Computed values

At the r²SCAN+rVV10 level, Bi2In4S9(001) (P2_1/m) with a MgAg(110) (Pm-3m) overlayer shows a shortest distance across of 2.41 Å and an interface dipole of -0.532 eV.